Simulation summary

[PET-OMat-S (machine-learned potential)] Ga3AlN2P2 (Cm, No. 8), Va_Ga^× center (next to 2 N), vs. pure elements, 32 atoms/cell: formation energy = 3.4 eV
[PBE+D3(BJ)] arsenic telluride (As2Te3) (C2/m, No. 12), Va_Te^× center (site 2 of 3), arsenic-rich, 30 atoms/cell (remark: doubtful): formation energy = 1.3 eV
[PET-MAD-S 1.6 (machine-learned potential)] W-Al compound WAl5 (P6_322, No. 182), Va_Al^× center (site 2 of 3), aluminum-rich, 36 atoms/cell: formation energy = 1.6 eV
[MACE-MPA-0 (machine-learned potential)] Hf-Cr compound HfCr2 (P6_3/mmc, No. 194), Va_Hf^× center, hafnium-rich, 36 atoms/cell: formation energy = 3.8 eV
[DFT-PBE] Ti2CoNiSi8 (Cmmm), neutral Si-on-Ti antisite, 24-atom cell, from the pure elements: formation energy = 3.5 eV
[DFT-PBE] orthorhombic lanthanum dititanate (Cmc2_1, No. 36), F_i^× center, vs. pure elements, 44 atoms/cell: formation energy = -0.6 eV
[DFT-PBEsol] aluminum antimonide (AlSb) (F-43m, No. 216), Va_Al^× center, antimony-rich, 32 atoms/cell: formation energy = 2.5 eV
[SevenNet-0 (machine-learned potential)] gallium antimonide (GaSb) (I-4m2, No. 119), Va_Sb^× center, gallium-rich, 32 atoms/cell: formation energy = 0.4 eV
[AM05] ordered W0.5Mo0.5O3 (P4/n, No. 85), Mo_W^× center, vs. pure elements, 32 atoms/cell (remark: doubtful: it includes the strain energy of another functional's geometry): formation energy = 0.5 eV
[DFT-PBE] beta-silicon nitride, Va_N^× center (site 2 of 2), silicon-rich, 28 atoms/cell: formation energy = 3.4 eV
[DFT (LDA)] zirconium pentatelluride (ZrTe5) (Cmcm, No. 63), Zr_i^× center, tellurium-rich, 36 atoms/cell (remark: doubtful: it includes the strain energy of another functional's geometry): formation energy = 2.5 eV
[r2SCAN+SOC] Th-Pt compound ThPt2 (Fd-3m, No. 227), Va_Th^× center, platinum-rich, 24 atoms/cell (remark: doubtful: it includes the strain energy of another functional's geometry): formation energy = -3.3 eV
[DFT-PBEsol] TiIrO4 (titanium iridium oxide) (P-42_1m, No. 113), Va_Ir^× center, vs. pure elements, 24 atoms/cell: formation energy = 3.6 eV
[PET-OMat-S (machine-learned potential)] Hf2ZrTiO8 (hafnium zirconium titanium oxide) (I-4, No. 82), Va_Hf^× center (4-fold site), vs. pure elements, 24 atoms/cell: formation energy = 16.1 eV
[MS2] Au3Mg2 (P-3m1), neutral Mg vacancy, 30-atom cell, Mg-rich (remark: doubtful: it includes the strain energy of another functional's geometry): formation energy = 2.1 eV
[DFT-PBEsol] ordered Zr0.75Ti0.25N (Pm-3m, No. 221), Va_Ti^× center, vs. pure elements, 32 atoms/cell: formation energy = 2.6 eV
[vdW-DF-cx] MgPbO2 (magnesium lead oxide) (P4mm, No. 99), Va_Mg^× center (site 1 of 3), vs. pure elements, 24 atoms/cell (remark: doubtful: it includes the strain energy of another functional's geometry): formation energy = 7.0 eV
[DFT-PBE] Fe-Co-Ni compound Fe4CoNi3 (Cmmm, No. 65), Ni_Fe^× center, vs. pure elements, 32 atoms/cell: formation energy = -0.1 eV
[optB88-vdW] TaMoS2Se2 (P3m1, No. 156), S_Se^× center (next to 3 Ta), vs. pure elements, 24 atoms/cell (remark: doubtful: it includes the strain energy of another functional's geometry): formation energy = -0.9 eV
[SevenNet-0 (machine-learned potential)] Zr5CN4 (R-3m, No. 166), Va_Zr^× center (site 1 of 3), vs. pure elements, 30 atoms/cell: formation energy = 3.3 eV
[DFT-PBEsol] ordered Mg0.5Zn0.5O (Cm, No. 8), Va_O^× center (next to 1 Mg and 3 Zn), +3% biaxial (11-20) strain, 32-atom supercell, elemental reference states: formation energy = 4.4 eV
[MACE-MPA-0+D3(BJ) (machine-learned potential)] ordered SnS0.5Se1.5 (P3m1, No. 156), Se_Sn^× center (next to 6 Se), vs. pure elements, 24 atoms/cell: formation energy = 1.6 eV
[DFT-PBEsol] SnGe3Si2N8 (Pm), neutral Sn-on-Si antisite (site 1 of 2), 28-atom cell, from the pure elements: formation energy = 4.2 eV
[PW91] Cd2SeTe (P3m1), neutral Se-on-Te antisite, 36-atom cell, from the pure elements (remark: doubtful: it includes the strain energy of another functional's geometry): formation energy = -0.5 eV
[PBE+D3(BJ)] SnC (P63mc), neutral C interstitial, 36-atom cell, Sn-rich (remark: doubtful: it includes the strain energy of another functional's geometry): formation energy = 3.3 eV
[DFT-PBEsol] WMo2Si6 (tungsten molybdenum silicide) (C222, No. 21), Va_Mo^× center, vs. pure elements, 36 atoms/cell: formation energy = 3.1 eV
[r2SCAN+D3(BJ)] ThGaSi (thorium gallium silicide) (I-4m2, No. 119), Si_Ga^× center, vs. pure elements, 30 atoms/cell (remark: doubtful: it includes the strain energy of another functional's geometry): formation energy = 0.1 eV
[RPBE] rhombohedral BiFeO3 (R3c), neutral Bi vacancy, 40-atom cell, from the pure elements (remark: doubtful: it includes the strain energy of another functional's geometry): formation energy = 2.8 eV
[DFT-PBEsol] MgZn3O4 (Pm-3m), neutral O vacancy (next to 2 Mg and 4 Zn), 32-atom cell, from the pure elements: formation energy = 4.8 eV
[PBEsol+D3] barium antimonate (BaSb2O6) (P-31m, No. 162), Va_O^× center, vs. pure elements, 27 atoms/cell (remark: doubtful: it includes the strain energy of another functional's geometry): formation energy = 3.8 eV
[PET-OMAD-S (machine-learned potential)] AgCd (Pm-3m), neutral Cd-on-Ag antisite, 32-atom cell, Ag-rich: formation energy = 0.3 eV
[PBEsol+D3(BJ)] ordered Hg0.25Zn0.75S (P-4m2, No. 115), Va_Hg^× center, +1.2% biaxial epitaxial strain on (001) (ordered-phase indexing), 32-atom simulation cell, elemental phases as reference (remark: doubtful: it includes the strain energy of another functional's geometry): formation energy = 3.0 eV